Calculated properties

Q: What does r2SCAN meta-GGA give for Cu$_{2}$HgSiS$_{4}$ (space group Pmn2$_{1}$)?
A: The κ$_{L}$ along a at room temperature (BTE, r2SCAN) is 1.70 W/mK, the lattice thermal cond. κ$_{latt}$ ∥ b (T = 300 K, r2SCAN, Boltzmann eq.) is 1.18 W/mK, the κ$_{L}$ along c at room temperature (r2SCAN-BTE) is 1.55 W/mK, the cutoff MFP giving half of the total lattice thermal conductivity at room temperature by the BTE with the r2SCAN meta-GGA is 90.7 nm, the isotopically pure average lattice thermal conductivity at room temperature (r2SCAN, BTE) is 1.48 W/mK and the relative weight of four-phonon processes in the scattering of heat-conducting phonons at room temperature (r2SCAN Boltzmann transport) is 22.3 %.

Q: What does r2SCAN meta-GGA give for CdSb$_{2}$O$_{6}$ (space group P-31m)?
A: The κ$_{L}$ along a at room temperature (BTE, r2SCAN) is 11.67 W/mK, the lattice thermal cond. κ$_{latt}$ ∥ b (T = 300 K, r2SCAN, Boltzmann eq.) is 11.67 W/mK, the κ$_{L}$ along c at room temperature (r2SCAN-BTE) is 5.78 W/mK, the cutoff MFP giving half of the total lattice thermal conductivity at room temperature by the BTE with the r2SCAN meta-GGA is 39.3 nm, the isotopically pure average lattice thermal conductivity at room temperature (r2SCAN, BTE) is 9.83 W/mK and the relative weight of four-phonon processes in the scattering of heat-conducting phonons at room temperature (r2SCAN Boltzmann transport) is 7.5 %.